Calculated properties

BaInAs (space group Pnma), (001) surface, 9.5 Å film by r2SCAN+SOC → work function 3.45 eV
Mn6Fe2Co3Ge (space group Amm2) by optPBE-vdW (remark: doubtful: it includes the strain energy of another functional's geometry) → formation energy 0.02 eV/atom
(1 0 0) Sb₃Y₂Zr surface (space group I4/mmm), 8.5 Å thick by r2SCAN meta-GGA → work function 3.85 eV
(0 0 1) InZn₅Zr₆ surface (space group Immm), 13.1 Å thick by HSE06 hybrid DFT → work function 3.99 eV